Calculated properties

r²SCAN gives tetragonal HgCdOTe (No. 81) (biaxially strained by +0.75% in the (001) plane) a lattice constant a of 5.885 Å, a lattice constant c of 11.39 Å, a density of 7.688 g/cm³, a mean distance to the nearest neighbour of 2.393 Å, a shortest distance from Cd to its first shell of neighbours of 2.204 Å and a longest distance from Cd to its first shell of neighbours of 2.231 Å.